| Compound | Case | Method | Remark | Result |
|---|---|---|---|---|
| pristine Cu(111) | ordered monolayer of the thiol C11H24S (R-SH → RS* + ½ H2, R = undecyl), grafting density 5.21 molecules/nm², 2 per simulation cell | rev-vdW-DF2 | this kind of calculation missed its lab check; without the metal adatoms that real thiolates bind; such changes were mostly too negative | change in work function on coating -1.46 eV |
| pristine (101) face of TiO2 in the anatase structure | ordered monolayer of the sulfonic acid C4H10O3S (R-SO3H → RSO3* + H*, R = butyl, H* on a surface anion), grafting density 3.45 molecules/nm², 2 per simulation cell | r²SCAN+rVV10 on rev-vdW-DF2 geometries | this kind of calculation missed its lab check; such changes were mostly too negative | change in work function on coating (the step in the vacuum level, with no band bending) -0.95 eV |
| pristine W(110) | ordered monolayer of the thiol C2H6S (R-SH → RS* + ½ H2, R = ethyl), grafting density 3.54 molecules/nm², 1 per simulation cell | optB88-vdW on rev-vdW-DF2 geometries | this kind of calculation missed its lab check; such changes were mostly too negative; noisy by about 0.05 eV | change in work function on coating -1.86 eV |
| pristine Ru(0001) | ordered monolayer of the phosphonic acid C12H27O3P (R-PO(OH)2 → RPO3* + H2, R = dodecyl), grafting density 3.97 molecules/nm², 1 per simulation cell | optB88-vdW on rev-vdW-DF2 geometries | this kind of calculation missed its lab check; such changes were mostly too negative; noisy by about 0.05 eV | change in work function on coating -1.10 eV |
| pristine Mo(110) | ordered monolayer of the amine C8H19N (R-NH2 → RNH2*, R = octyl), grafting density 4.09 molecules/nm², 2 per simulation cell | rev-vdW-DF2 | this kind of calculation missed its lab check; such changes were mostly too negative | change in work function on coating -2.44 eV |
| bare α-Al2O3(0001) | ordered monolayer of the alcohol C8H18O (R-OH → RO* + H*, R = octyl, H* on a surface anion), 3.41 molecules per nm², 2 per cell | rev-vdW-DF2 | this kind of calculation missed its lab check; such changes were mostly too negative; protons moved, so the layer isn't quite the equation's product; a surface atom has sunk, which raises the work function, and another form may be as low | change in work function on coating (the step in the vacuum level, with no band bending) -0.41 eV |
| bare monoclinic HfO2(-111) | ordered monolayer of the alcohol C12H26O (R-OH → RO* + H*, R = dodecyl, H* on a surface anion), 2.29 molecules per nm², 1 per cell | BEEF-vdW on rev-vdW-DF2 geometries | this kind of calculation missed its lab check; such changes were mostly too negative | change in work function on coating (the step in the vacuum level, with no band bending) -0.57 eV |
| pristine Cu2O(111) | ordered monolayer of the thiol C6H6S (R-SH → RS* + H*, R = phenyl, H* on a surface anion), grafting density 4.84 molecules/nm², 3 per simulation cell | r²SCAN+rVV10 on rev-vdW-DF2 geometries | this kind of calculation missed its lab check; such changes were mostly too negative; a non-stoichiometric surface may be more stable; the molecules pull a cation off the surface, and may etch it | change in work function on coating (the step in the vacuum level, with no band bending) -1.48 eV |
| pristine Co(0001) | ordered monolayer of the alcohol C8H18O (R-OH → RO* + ½ H2, R = octyl), grafting density 3.81 molecules/nm², 1 per simulation cell | BEEF-vdW on rev-vdW-DF2 geometries | this kind of calculation missed its lab check; such changes were mostly too negative | change in work function on coating -1.69 eV |